Calculated properties

1. amorphous oxide with a metal composition of In:Ga:Zn = 1:4:1, In atom (neighbours O at 2.09, 2.10, 2.16, 2.17, 2.27 and 2.60 Å; nearest metal Zn at 3.08 Å), non-defective cell, melt-quench realization 4: HSE06 ΔSCF on r2SCAN geometries (remark: not checked against measurements; a learned potential made the glass) E_B(In 3d) − ⟨E_B(In 3d, defect-free film)⟩ -0.09 eV
2. amorphous In-Zn oxide (In:Zn = 1:1), In atom (neighbours O at 2.13, 2.19, 2.20, 2.23 and 2.26 Å; H at 1.95 Å; nearest metal Zn at 3.07 Å; 1.95 Å from the defect) at an O vacancy holding one H (charge -1; as H on metal; the missing O was bonded to 3 In; nearest metals In at 2.1 Å, In at 2.2 Å, In at 2.3 Å, Zn at 3.1 Å and Zn at 3.2 Å): r2SCAN ΔSCF (remark: not checked against measurements; a learned potential made the glass; it may ionize in a larger cell; metals trap two of the electrons, and in HSE06 such forms are almost never as stable as charge +1; without the cell's charged background, about 0.2 eV higher per unit of positive charge) E_B(In 3d) − ⟨E_B(In 3d, defect-free film)⟩ -0.08 eV